Computed values

Crystal & Symmetry & System & Functional & Remark & Result \\
\hline
cubic STO & - & Al$_{Sr}$ & DD-RSH-CAM & this method missed its lab check & highest thermodynamically stable charge state 1 e; lower end of the stable charge-state range 0.00 e \\
ScAl$_7$N$_8$ & Cm, monoclinic & Ni$_{i}$, chemically ordered alloy & DD-RSH-CAM & a lower state may be missing; this method missed its lab check & highest thermodynamically stable charge state 2 e; lower end of the stable charge-state range -1 e \\
alpha-gallium(III) oxide & R$\bar{3}$c, rhombohedral & Pb$_{Ga}$ & r2SCAN with HSE06 band edges & this method missed its lab check & highest thermodynamically stable charge state 1 e; lower end of the stable charge-state range -1 e \\
2H-tungsten disulphide & P6$_3$/mmc, hexagonal & Sc$_{W}$ & DFT-HSE06 & not checked against measurements & highest thermodynamically stable charge state 0.00 e; lower end of the stable charge-state range -2 e \\
monoclinic zirconium dioxide & - & Cr$_{i}$ & r2SCAN with HSE06 band edges & a lower state may be missing; the carriers may be the host's own; a charge may not be stable & highest thermodynamically stable charge state 5 e \\
sinoite (disilicon dinitride oxide) & - & Al$_{i}$ & DD-RSH-CAM & a lower state may be missing; this method missed its lab check & highest thermodynamically stable charge state 3 e; lower end of the stable charge-state range -3 e \\
α-silicon nitride & - & S$_{N}$, substitutional on Wyckoff letter c (multiplicity 6), silicon coordination number 3, mean neighbour distance 1.73 Å & DD-RSH-CAM & this method missed its lab check & highest thermodynamically stable charge state 1 e \\
GeSi3 & P-4m2 & Ag on Si's site, an ordered alloy, on the 2g site with 2 Si + 2 Ge neighbours at a mean 2.38 Å & DD-RSH-CAM & this method missed its lab check & highest thermodynamically stable charge state 1 e; lower end of the stable charge-state range -1 e \\
cristobalite-like GeSe2 & I-42d & Fe on Ge's site & r2SCAN+rVV10 with HSE06 band edges & a further charge may be stable; this method missed its lab check & highest thermodynamically stable charge state 1 e; lower end of the stable charge-state range -2 e \\
bromellite (beryllia) & - & Zn$_{i}$ & DD-RSH-CAM & a lower state may be missing; a further charge may be stable; this method missed its lab check & highest thermodynamically stable charge state 2 e; lower end of the stable charge-state range -4 e \\
B3 aluminum arsenide & - & Sn$_{As}$ & r2SCAN with HSE06 band edges & a charge may not be stable; this method missed its lab check & highest thermodynamically stable charge state 2 e \\
zincite (zinc(II) oxide) & - & Cu$_{i}$ & DFT-HSE06 & a lower state may be missing; this method missed its lab check & highest thermodynamically stable charge state 2 e; lower end of the stable charge-state range 0.00 e \\
zinc-blende GaAs & F-43m & interstitial Ag & DFT-HSE06 & a lower state may be missing; this method missed its lab check & highest thermodynamically stable charge state 1 e; lower end of the stable charge-state range 0.00 e \\
γ-indium monoselenide & - & P$_{Se}$, Wyckoff 3a site, 3-fold coordinated by In, mean neighbour distance 2.65 Å & r2SCAN+rVV10 with HSE06 band edges & this method missed its lab check & highest thermodynamically stable charge state 0.00 e; lower end of the stable charge-state range -1 e \\
hexagonal molybdenum disilicide & - & P$_{i}$ & r2SCAN with HSE06 band edges & a lower state may be missing; a further charge may be stable; this method missed its lab check & highest thermodynamically stable charge state 0.00 e; lower end of the stable charge-state range -1 e \\
w-aluminum nitride & - & Pt$_{Al}$ & DFT-HSE06 & - & highest thermodynamically stable charge state 2 e; lower end of the stable charge-state range -3 e \\
germanium-I & - & F$_{i}$ & r2SCAN with HSE06 band edges & a charge may not be stable; a lower state may be missing; a further charge may be stable; this method missed its lab check & highest thermodynamically stable charge state 1 e; lower end of the stable charge-state range -1 e \\
Zn2SnO4 & P4122 & interstitial Na & DD-RSH-CAM & a lower state may be missing; this method missed its lab check & highest thermodynamically stable charge state 1 e; lower end of the stable charge-state range 0.00 e \\
B3 aluminum antimonide & - & Ni$_{i}$ & DD-RSH-CAM & a lower state may be missing; this method missed its lab check & highest thermodynamically stable charge state 1 e; lower end of the stable charge-state range -1 e \\
HfSiO4 & I41/amd & Mo on Si's site & r2SCAN with HSE06 band edges & a further charge may be stable & highest thermodynamically stable charge state 2 e \\
silicon carbodiimide nitride & Aea2, orthorhombic & Cl$_{N}$, substitutional site 8b, coordination number 1 with C ligands, mean bond length at the site 1.21 Å & DD-RSH-CAM & a further charge may be stable & highest thermodynamically stable charge state 2 e; lower end of the stable charge-state range 0.00 e \\
quartz (silicon dioxide) & P3$_2$21, trigonal & Ir$_{Si}$ & DFT-HSE06 & a charge may not be stable; a further charge may be stable; the carriers may be the host's own & highest thermodynamically stable charge state 2 e \\
YAl$_3$N$_4$ & Cm, monoclinic & C$_{Y}$, chemically ordered alloy & DFT-HSE06 & this method missed its lab check & highest thermodynamically stable charge state 1 e; lower end of the stable charge-state range -1 e \\
hexagonal cadmium sulphide & - & Sb$_{Cd}$ & DD-RSH-CAM & a further charge may be stable & highest thermodynamically stable charge state 3 e; lower end of the stable charge-state range 0.00 e \\